Computed values

Formula	Symmetry	Case	Functional	Remark	Result
MgCaB14	Imma	self-localized hole	DFT (r2SCAN)	-	trapping energy E_trap 0.05 eV; height of the level above the top of the valence band 0.42 eV; lattice distortion energy 0.37 eV
ordered In0.75Al0.25N	Cm	self-localized hole	DFT (r2SCAN)	no self-trapped carrier was found	trapping energy E_trap 0.00 eV
ZB InP	-	self-localized hole	r2SCAN+rVV10	no self-trapped carrier was found	trapping energy E_trap 0.00 eV
ordered W0.5Mo0.5Se2	Cmm2	excess electron self-trapped as a small polaron	r2SCAN+rVV10	no self-trapped carrier was found	trapping energy E_trap 0.00 eV
chalcopyrite GaAgS2	I-42d	excess electron self-trapped as a small polaron	DFT (r2SCAN)	no self-trapped carrier was found	trapping energy E_trap 0.00 eV
BaSn2O4H2	P21/m	excess electron self-trapped as a small polaron	r2SCAN+rVV10	no self-trapped carrier was found	trapping energy E_trap 0.00 eV
SiAs4Se8	F-43m	excess electron self-trapped as a small polaron	r2SCAN+rVV10	no self-trapped carrier was found	trapping energy E_trap 0.00 eV
CdCsAsSe3	P21/c	self-localized hole	r2SCAN+rVV10	-	trapping energy E_trap 0.10 eV
Be2SnSiAs4	I-4	self-trapped electron	DFT (r2SCAN)	no self-trapped carrier was found	trapping energy E_trap 0.00 eV
Ta2ZnO6	Pbcn	self-localized hole	DFT (r2SCAN)	-	trapping energy E_trap 0.67 eV; height of the level above the top of the valence band 1.98 eV; lattice distortion energy 1.31 eV; hopping barrier 0.22 eV
ordered Mg0.2Cd0.8S	R3m	self-localized hole	r2SCAN+rVV10	no self-trapped carrier was found	trapping energy E_trap 0.00 eV
WMg3O6	R-3	self-localized hole	DFT (r2SCAN)	-	trapping energy E_trap 1.02 eV; height of the level above the top of the valence band 2.61 eV; lattice distortion energy 1.59 eV; hopping barrier 0.22 eV
double perovskite Ba2ScTaO6	Fm-3m	self-trapped hole	DFT (r2SCAN)	-	trapping energy E_trap 0.33 eV; height of the level above the top of the valence band 1.26 eV; lattice distortion energy 0.93 eV; hopping barrier 0.10 eV
monoclinic Y2O3	-	self-localized hole	DFT (r2SCAN)	-	trapping energy E_trap 0.52 eV; height of the level above the top of the valence band 1.88 eV; lattice distortion energy 1.36 eV
MgTa2O6	Pbcn	self-trapped hole	DFT (r2SCAN)	-	trapping energy E_trap 0.69 eV; height of the level above the top of the valence band 1.99 eV; lattice distortion energy 1.30 eV; hopping barrier 0.32 eV
BiSb3Te6	Cm	self-localized hole	r2SCAN+rVV10	no self-trapped carrier was found	trapping energy E_trap 0.00 eV